DFT results

r²SCAN+SOC run on Ga2AlBN4 (P3m1, trigonal) finished: formation energy per atom = -0.79 eV per atom
HSE06 run on La2NiZn (Amm2, orthorhombic) finished: lowest Γ-point phonon frequency excluding acoustic modes (imaginary reported as negative) = 45.98 cm-1